DFT results

Task: estimate the LAK on r²SCAN geometries result for an In atom (bonded to 6 O; 3.51 Å from the defect) at interstitial H (charge -1; as a hydroxyl; nearest metals Zn at 2.4 Å, Zn at 2.5 Å, In at 2.6 Å, In at 2.6 Å and In at 3.1 Å) in amorphous In-Ga-Zn oxide (In:Ga:Zn = 5:1:6) (remark: such values missed their lab check, which had only other elements; a learned potential made the glass; it may ionize in a larger cell; metals trap two of the electrons, and in HSE06 such forms are almost never as stable as charge +1; includes a lasting rearrangement of the glass).
Answer: ¹¹⁵In NMR quadrupolar coupling parameter C_Q 162 MHz

Task: estimate the r²SCAN on r²SCAN+rVV10 geometries result for a C atom (bonded to H and 2 N; C-N 1.32 to 1.34 Å) of intact adsorbed 1,2,4-triazole on bare Cu(111) slab (surface coverage 1.14 nm⁻²).
Answer: atoms-in-molecules (AIM) charge on C in the ground state 1.12 e

Q: What does RPBE//rev-vdW-DF2 give for the reaction Ti(CH3)Cp2* → Ti(CH3)(Cp)* + (Cp)* on Al-terminated Al3Ti(110) (remark: this method puts whole depositions too far uphill)?
A: The surface reaction energy ΔE, each adsorbate in its own cell is -0.15 eV.

Task: estimate the r²SCAN ΔSCF on r²SCAN+rVV10 geometries result for a C atom (bonded to 2 H and 2 C; one of 2 alike) of intact adsorbed (1,3-cyclohexadiene)(methylcyclopentadienyl)iridium on bare Ir(111) slab (surface coverage 0.98 nm⁻²) (remark: its lab check passed, but had no case like this; partly dissociated, with a bond stretched by over 18%; the hole is probably overscreened in this small cell; a charge-transfer final state, so the main line may lie higher).
Answer: C 1s core-level binding energy relative to EF (calibrated against one experimental peak) 285.42 eV